a-InGaO (In:Ga = 1:5), Ga atom (neighbours O at 1.84, 1.86, 1.88 and 1.97 Å; nearest metal Ga at 2.74 Å; 4.12 Å from the defect) at an O vacancy (charge +1; the missing O was bonded to 1 In and 2 Ga; nearest metals Ga at 1.8 Å, In at 2.0 Å, Ga at 2.5 Å, Ga at 3.4 Å and Ga at 3.5 Å) | LAK on r2SCAN geometries (remark: not checked against measurements; a learned potential made the glass; the isotropic part lacks core polarization) | isotropic component of the ⁶⁹Ga hyperfine coupling tensor: 159 MHz | ⁶⁹Ga hyperfine tensor principal component with the smallest absolute value: 155 MHz | intermediate-magnitude principal component of the gallium-69 hyperfine interaction: 155 MHz | principal ⁶⁹Ga HFCC (largest in magnitude): 168 MHz
melt-quenched amorphous InGaZnO$_{4}$ (quench rate 270 K/ps), Ga atom (neighbours O at 1.81, 1.87 and 1.88 Å; H at 1.62 Å; nearest metal Zn at 2.83 Å; 1.62 Å from the defect) at an O vacancy holding one H (charge 0; as H on metal; the missing O was bonded to 2 In and 1 Ga; nearest metals Ga at 1.7 Å, In at 2.3 Å, In at 3.3 Å, Ga at 3.5 Å and Zn at 3.7 Å) | r2SCAN (remark: not checked against measurements; a learned potential made the glass; this method's Ga and In couplings were 30 to 70% too small in two measured radicals; the isotropic part lacks core polarization; this form is never the stable one in HSE06) | isotropic component of the ⁶⁹Ga hyperfine coupling tensor: 56.9 MHz | ⁶⁹Ga hyperfine tensor principal component with the smallest absolute value: 53.8 MHz | intermediate-magnitude principal component of the gallium-69 hyperfine interaction: 54.2 MHz | principal ⁶⁹Ga HFCC (largest in magnitude): 62.9 MHz
amorphous Ga-Zn oxide (Ga:Zn = 1:1), Ga atom (neighbours O at 1.88, 1.88 and 1.89 Å; nearest metal Zn at 2.94 Å; 1.81 Å from the defect) with the most spin in its sphere at an O vacancy (charge +1; the missing O was bonded to 2 Ga and 1 Zn; nearest metals Ga at 1.8 Å, Zn at 2.5 Å, Ga at 2.7 Å, Zn at 3.6 Å and Ga at 3.7 Å) | r2SCAN (remark: not checked against measurements; a learned potential made the glass; this method's Ga and In couplings were 30 to 70% too small in two measured radicals; the isotropic part lacks core polarization; this form is never the stable one in HSE06) | isotropic component of the ⁶⁹Ga hyperfine coupling tensor: 3467 MHz | ⁶⁹Ga hyperfine tensor principal component with the smallest absolute value: 3386 MHz | intermediate-magnitude principal component of the gallium-69 hyperfine interaction: 3387 MHz | principal ⁶⁹Ga HFCC (largest in magnitude): 3626 MHz
amorphous Ga2O3, Ga atom (neighbours O at 1.80, 1.86 and 1.89 Å; nearest metal Ga at 2.95 Å; 1.78 Å from the defect) with the most spin in its sphere at an O vacancy (charge +1; the missing O was bonded to 3 Ga; nearest metals Ga at 1.8 Å, Ga at 1.8 Å, Ga at 2.8 Å, Ga at 3.1 Å and Ga at 3.6 Å) | r2SCAN (remark: not checked against measurements; a learned potential made the glass; this method's Ga and In couplings were 30 to 70% too small in two measured radicals; the isotropic part lacks core polarization; this form is never the stable one in HSE06) | isotropic component of the ⁶⁹Ga hyperfine coupling tensor: 1851 MHz | ⁶⁹Ga hyperfine tensor principal component with the smallest absolute value: 1784 MHz | intermediate-magnitude principal component of the gallium-69 hyperfine interaction: 1787 MHz | principal ⁶⁹Ga HFCC (largest in magnitude): 1982 MHz
a-In–Ga–Zn–O with cation ratio In:Ga:Zn = 1:3:6, Ga atom (neighbours O at 1.83, 1.83 and 1.90 Å; nearest metal Zn at 2.79 Å; 1.55 Å from the defect) with the most spin in its sphere at an O vacancy (charge +1; the missing O was bonded to 1 Ga and 3 Zn; nearest metals Ga at 1.6 Å, Zn at 2.0 Å, Zn at 2.0 Å, Zn at 2.6 Å and Zn at 3.5 Å) | LAK on r2SCAN geometries (remark: not checked against measurements; a learned potential made the glass; the isotropic part lacks core polarization; this form is never the stable one in HSE06) | isotropic component of the ⁶⁹Ga hyperfine coupling tensor: 1707 MHz | ⁶⁹Ga hyperfine tensor principal component with the smallest absolute value: 1629 MHz | intermediate-magnitude principal component of the gallium-69 hyperfine interaction: 1630 MHz | principal ⁶⁹Ga HFCC (largest in magnitude): 1862 MHz
a-GaZnO (Ga:Zn = 5:1), Ga atom (neighbours O at 1.80, 1.83, 1.88 and 1.89 Å; nearest metal Ga at 3.07 Å; 4.41 Å from the defect) at an O vacancy holding one H (charge 0; as H on metal; the missing O was bonded to 3 Ga; nearest metals Ga at 1.6 Å, Ga at 1.7 Å, Ga at 1.9 Å, Zn at 3.2 Å and Ga at 3.3 Å) | r2SCAN (remark: not checked against measurements; a learned potential made the glass; this method's Ga and In couplings were 30 to 70% too small in two measured radicals; the isotropic part lacks core polarization; this form is never the stable one in HSE06) | isotropic component of the ⁶⁹Ga hyperfine coupling tensor: 213 MHz | ⁶⁹Ga hyperfine tensor principal component with the smallest absolute value: 205 MHz | intermediate-magnitude principal component of the gallium-69 hyperfine interaction: 205 MHz | principal ⁶⁹Ga HFCC (largest in magnitude): 229 MHz